Simulation summary

With r²SCAN+U+rVV10, we obtain for Co2O3 [I-4m2] a maximum local magnetic moment of 2.68 μB, a saturation magnetization of 0.00 T and an energy of the lowest non-ferromagnetic order relative to the ferromagnetic state of -299 meV per magnetic atom.
Calculations on V5O6 [C2/m, #12] with hybrid DFT (HSE06) yield a maximum local magnetic moment of 1.99 μB, a saturation magnetization of 0.00 T and an energy of the lowest non-ferromagnetic order relative to the ferromagnetic state of -199 meV per magnetic atom.
Calculations on CaY11Rh6Pt30 [P-3m1, #164] with DFT (r2SCAN) (remark: the magnetic order is undecided) yield a maximum local magnetic moment of 0.18 μB, a saturation magnetization of 0.02 T, an absolute DOS spin polarization at EF of 7 % and an energy of the lowest non-ferromagnetic order relative to the ferromagnetic state of 0.0 meV per magnetic atom.
Calculations on Eu2B2O5 [P21/c, #14] with DFT (r2SCAN) yield a maximum local magnetic moment of 6.73 μB, a saturation magnetization of 1.35 T and an energy of the lowest non-ferromagnetic order relative to the ferromagnetic state of 1 meV per magnetic atom.
Calculations on KBa3Sr2Mn6O18 [P63/mcm, #193] with DFT (r2SCAN) yield a maximum local magnetic moment of 2.35 μB, a saturation magnetization of 0.00 T, an absolute DOS spin polarization at EF of 0.00 % and an energy of the lowest non-ferromagnetic order relative to the ferromagnetic state of -63 meV per magnetic atom.
Calculations on Rb5Mn2O8(O2)2 [P-1, #2] with DFT (r2SCAN) yield a maximum local magnetic moment of 0.74 μB, a saturation magnetization of 0.00 T and an energy of the lowest non-ferromagnetic order relative to the ferromagnetic state of -1 meV per magnetic atom.
With r²SCAN+rVV10, we obtain for VSb2I2 [R-3m, #166] (remark: the magnetic order is undecided) a maximum local magnetic moment of 2.70 μB, a saturation magnetization of 0.21 T and an energy of the lowest non-ferromagnetic order relative to the ferromagnetic state of 1 meV per magnetic atom.
With DFT (r2SCAN), we obtain for MnPt4 [R-3m, #166] a maximum local magnetic moment of 4.13 μB, a saturation magnetization of 0.00 T, an absolute DOS spin polarization at EF of 0.00 % and an energy of the lowest non-ferromagnetic order relative to the ferromagnetic state of -8 meV per magnetic atom.